DFT results

Q: What does r²SCAN+rVV10 give for BaZnSi (space group P63/mmc)?
A: The width of the hyperbolic energy window is 0.00 eV, the CIELAB chroma is 6, the CIELAB lightness is 64, the CIE a* is 6, the yellowness (b*) is -1 and the smallest principal plasma frequency ħω_p is 1.32 eV.